Computed values

Task: estimate the PET-MAD-S 1.6 (machine-learned potential) result for Li3Cs2At5 in C2/m (remark: doubtful: it relaxed to a cell whose proportions differ from the given one's by over 8%).
Answer: formation energy -1.45 eV/atom

Task: estimate the r2SCAN+D3(BJ) result for MoZrPdSe6 in Cm.
Answer: formation energy -0.76 eV/atom

Q: What does r²SCAN give for Al3MgSrSi in P3m1?
A: The formation energy is -0.18 eV/atom.

Task: estimate the SCAN+rVV10 result for MgCs2Br4 in I4/mmm (remark: doubtful: it includes the strain energy of another functional's geometry).
Answer: formation energy -2.08 eV/atom

Task: estimate the GGA-PBEsol result for HgZn3Cu2B2Se8 in C2.
Answer: formation energy -0.31 eV/atom

Task: estimate the BLYP result for CoCuLaP2 in I-4m2 (remark: doubtful: it includes the strain energy of another functional's geometry).
Answer: formation energy -0.60 eV/atom

Q: What does PET-OMat-S (machine-learned potential) give for Al8Pt4WRu in C2/m?
A: The formation energy is -0.76 eV/atom.

Q: What does PET-OMat-S (machine-learned potential) give for Al6Ga2N4Sb3As in Cm?
A: The formation energy is -0.36 eV/atom.

Task: estimate the SevenNet-0 (machine-learned potential) result for Na8Rb2Cs2AsP3 in Fmm2 (remark: doubtful: it relaxed to a cell whose proportions differ from the given one's by over 8%).
Answer: formation energy -0.29 eV/atom

Task: estimate the r2SCAN+D3(BJ) result for RhFeSe2 in P-4m2.
Answer: formation energy -0.15 eV/atom

Task: estimate the SevenNet-l3i5 (machine-learned potential) result for V5WRu4 in P4/mmm.
Answer: formation energy -0.22 eV/atom

Task: estimate the SG4 result for YSc2Al6 in P6/mmm (remark: doubtful: it includes the strain energy of another functional's geometry).
Answer: formation energy -0.47 eV/atom